Q: What does TASK give for IrCuZnGa intermetallic (I-4m2, tetragonal)?
A: The electronic DOS in a window of about ±0.2 eV centered on the Fermi energy is 0.272 states/eV per atom and the mean Fermi velocity ⟨vF⟩ is 8.196 10⁵ m/s.

Q: What does rev-vdW-DF2 give for IrAgCu2Al4 intermetallic (P3m1, trigonal) (-1.6% [0001] uniaxial strain)?
A: The electronic DOS in a window of about ±0.2 eV centered on the Fermi energy is 0.237 states/eV per atom.

Task: estimate the mBEEF result for the molybdenum selenide MoSe2 (C2/m, monoclinic) (in the unit cell of MoTe2).
Answer: electronic DOS in a window of about ±0.2 eV centered on the Fermi energy 0.389 states/eV per atom

Q: What does HSE06+D3(BJ) give for HfZrTaS6 (P3m1)?
A: The electronic DOS in a window of about ±0.2 eV centered on the Fermi energy is 0.204 states/eV per atom.

Task: estimate the HSE result for the yttrium cobalt phosphide Y2Co5P2 (P4/mmm, tetragonal).
Answer: electronic DOS in a window of about ±0.2 eV centered on the Fermi energy 0.307 states/eV per atom, spin polarization ratio near the Fermi energy -26.93 % and maximum spin magnetic moment on a single atom 1.796 μ_B

Q: What does r²SCAN give for LiHfPd2 intermetallic (Fm-3m, cubic)?
A: The electronic DOS in a window of about ±0.2 eV centered on the Fermi energy is 0.566 states/eV per atom, the mean Fermi velocity ⟨vF⟩ is 6.304 10⁵ m/s, the shear modulus (VRH average) is 15.65 GPa, the VRH Young's modulus is 45.09 GPa, the elastic constant C11 is 133.9 GPa and the elastic constant C12 is 124.5 GPa.

Q: What does r²SCAN give for FeNi7 intermetallic (P-6m2, hexagonal)?
A: The electronic DOS in a window of about ±0.2 eV centered on the Fermi energy is 1.226 states/eV per atom, the spin polarization ratio near the Fermi energy is -77.84 % and the maximum spin magnetic moment on a single atom is 3.183 μ_B.

Q: What does MS-B86bl give for the zirconium nickel silicide ZrNiSi2 (Cmcm, orthorhombic)?
A: The electronic DOS in a window of about ±0.2 eV centered on the Fermi energy is 0.211 states/eV per atom.

Task: estimate the r²SCAN result for the lutetium scandium indium nitride Lu2ScInN (P4/mmm, tetragonal).
Answer: electronic DOS in a window of about ±0.2 eV centered on the Fermi energy 0.423 states/eV per atom, shear modulus (VRH average) 81.16 GPa, VRH Young's modulus 193.6 GPa, elastic constant C11 219.8 GPa, elastic constant C12 43.42 GPa and elastic constant C13 53.70 GPa

Q: What does DFT-LDA give for Sc2Ru3Co intermetallic (R-3m, rhombohedral) (-1% [0001] uniaxial strain)?
A: The electronic DOS in a window of about ±0.2 eV centered on the Fermi energy is 0.945 states/eV per atom, the maximum spin magnetic moment on a single atom is 0.093 μ_B, the E_strained − E_unstrained is 1.175 meV/atom and the σ_uniaxial (tensile > 0) is -2.557 GPa.

Q: What does LDA (VWN) give for MgTaCu4 intermetallic (F-43m, cubic)?
A: The electronic DOS in a window of about ±0.2 eV centered on the Fermi energy is 0.712 states/eV per atom.

Q: What does WC give for Ni2AuAgSn4 intermetallic (P2/m, monoclinic)?
A: The electronic DOS in a window of about ±0.2 eV centered on the Fermi energy is 0.451 states/eV per atom.

Task: estimate the HSE12s result for EuMg5 (Cmmm) (remark: not the ground state).
Answer: electronic DOS in a window of about ±0.2 eV centered on the Fermi energy 0.399 states/eV per atom, spin polarization ratio near the Fermi energy 0.96 %, maximum spin magnetic moment on a single atom 7.076 μ_B and energy per atom referenced to the P6/mmm structure 54.25 meV/atom

Q: What does DFT-LDA give for the zirconium tin gallium oxide ZrSn5Ga2O2 (Amm2, orthorhombic) (remark: doubtful)?
A: The electronic DOS in a window of about ±0.2 eV centered on the Fermi energy is 0.341 states/eV per atom.

Q: What does GGA-PBEsol give for Ti5Mg2 intermetallic (C2/m, monoclinic)?
A: The electronic DOS in a window of about ±0.2 eV centered on the Fermi energy is 1.288 states/eV per atom.

Q: What does GGA-PBEsol give for Nb5Mn4Ru intermetallic (P4/mmm, tetragonal) (+3% (001) biaxial strain) (remark: doubtful: the average over energy may be far from the value at the Fermi level itself, and can even change the other way)?
A: The electronic DOS in a window of about ±0.2 eV centered on the Fermi energy is 0.611 states/eV per atom.

Task: estimate the r²SCAN result for Ta5Al intermetallic (C2/m, monoclinic) (at a pressure of 6 GPa).
Answer: electronic DOS in a window of about ±0.2 eV centered on the Fermi energy 0.714 states/eV per atom

Task: estimate the GGA-PBEsol result for Ru3Ir intermetallic (Immm, orthorhombic).
Answer: electronic DOS in a window of about ±0.2 eV centered on the Fermi energy 1.610 states/eV per atom and mean Fermi velocity ⟨vF⟩ 3.095 10⁵ m/s

Q: What does DFT-LDA give for Ti2Ag (I4/mmm) (-2.25% uniaxial strain along [001])?
A: The electronic DOS in a window of about ±0.2 eV centered on the Fermi energy is 0.649 states/eV per atom and the mean Fermi velocity ⟨vF⟩ is 3.386 10⁵ m/s.

Q: What does AM05 give for the lanthanum zinc silicide LaZnSi2 (P21/m, monoclinic) (+1.5% [100] uniaxial strain)?
A: The electronic DOS in a window of about ±0.2 eV centered on the Fermi energy is 0.366 states/eV per atom.

Task: estimate the revTPSS result for the barium strontium iron oxide Ba2SrFeO6 (Fm-3m, cubic).
Answer: electronic DOS in a window of about ±0.2 eV centered on the Fermi energy 0.445 states/eV per atom, spin polarization ratio near the Fermi energy -99.67 % and maximum spin magnetic moment on a single atom 2.330 μ_B

Task: estimate the r²SCAN result for CN4Ta3W2 (P3m1, trigonal).
Answer: electronic DOS in a window of about ±0.2 eV centered on the Fermi energy 0.219 states/eV per atom

Task: estimate the r²SCAN result for the magnesium germanide Mg2Ge3 (C2/m, monoclinic) (remark: doubtful).
Answer: electronic DOS in a window of about ±0.2 eV centered on the Fermi energy 0.311 states/eV per atom

Q: What does r²SCAN give for AgC2GeMo4 (P-6m2, hexagonal)?
A: The electronic DOS in a window of about ±0.2 eV centered on the Fermi energy is 0.505 states/eV per atom, the shear modulus (VRH average) is 78.81 GPa, the VRH Young's modulus is 209.1 GPa, the elastic constant C11 is 319.1 GPa, the elastic constant C12 is 117.0 GPa and the elastic constant C13 is 162.7 GPa.

Q: What does HSE give for Pd3Cu3Au2 intermetallic (Cmmm, orthorhombic) (-1% (001) biaxial strain)?
A: The electronic DOS in a window of about ±0.2 eV centered on the Fermi energy is 0.257 states/eV per atom.

Q: What does AM05 give for CrOs3 intermetallic (Pmmn, orthorhombic)?
A: The electronic DOS in a window of about ±0.2 eV centered on the Fermi energy is 0.801 states/eV per atom.

Task: estimate the WC result for Al2IrMn2PtRh2 (P-4m2, tetragonal).
Answer: electronic DOS in a window of about ±0.2 eV centered on the Fermi energy 0.297 states/eV per atom, spin polarization ratio near the Fermi energy 47.20 % and maximum spin magnetic moment on a single atom 3.560 μ_B

Task: estimate the GGA-PBEsol result for Zr2Ta2NbCo intermetallic (C2/m, monoclinic) (remark: doubtful: the average over energy may be far from the value at the Fermi level itself, and can even change the other way).
Answer: electronic DOS in a window of about ±0.2 eV centered on the Fermi energy 0.791 states/eV per atom

Task: estimate the GGA-PBEsol result for the niobium chromium carbide NbCr3C4 (Pm-3m, cubic) (-1% (001) biaxial strain).
Answer: electronic DOS in a window of about ±0.2 eV centered on the Fermi energy 0.964 states/eV per atom, spin polarization ratio near the Fermi energy 38.86 %, maximum spin magnetic moment on a single atom 0.912 μ_B, magnetocrystalline anisotropy K per atom (K > 0 for an easy axis) 0.001 meV/atom, uniaxial magnetocrystalline anisotropy constant Ku (positive for easy axis) 0.010 MJ/m³ and local orbital moment on the most magnetic species -0.011 μ_B

Task: estimate the r²SCAN result for Mo3Co3Cu intermetallic (R3m, rhombohedral) (at a pressure of 8 GPa).
Answer: electronic DOS in a window of about ±0.2 eV centered on the Fermi energy 0.752 states/eV per atom, spin polarization ratio near the Fermi energy -20.24 % and maximum spin magnetic moment on a single atom 1.673 μ_B

Task: estimate the DFT-LDA result for TiIr2 (Cmcm).
Answer: electronic DOS in a window of about ±0.2 eV centered on the Fermi energy 1.004 states/eV per atom

Q: What does r2SCAN+SOC give for rock-salt YSe (Fm-3m)?
A: The electronic DOS in a window of about ±0.2 eV centered on the Fermi energy is 0.489 states/eV per atom and the mean Fermi velocity ⟨vF⟩ is 8.583 10⁵ m/s.